Task: estimate the RPBE//r²SCAN+rVV10 result for a neutral S atom on C's site in 4H-SiC(000-1) with hydrogen surface termination (slab area 0.98 nm² per cell) (remark: r2SCAN+rVV10 missed its lab check; includes a rearrangement of the surface).
Answer: segregation energy from the fifth atomic layer to the third atomic layer (negative if favourable) -0.17 eV

Task: estimate the HSE06-D3(BJ)//r²SCAN+rVV10 result for a neutral Sn atom on Ga's site in H-covered GaN(0001)-2×2 with N adatoms (1.05 nm² cell) (remark: r2SCAN+rVV10 missed its lab check; the dopant has lost some of that site's bonds; the polar slab has an unscreened field).
Answer: segregation energy from the fifth atomic layer to the third atomic layer (negative if favourable) -1.10 eV

Task: estimate the rev-vdW-DF2//r²SCAN+rVV10 result for a neutral O atom on C's site in 4H-SiC(000-1) with hydrogen surface termination (slab area 0.98 nm² per cell) (remark: r2SCAN+rVV10 missed its lab check; includes a rearrangement of the surface).
Answer: segregation energy from the fifth atomic layer to the third atomic layer (negative if favourable) 0.28 eV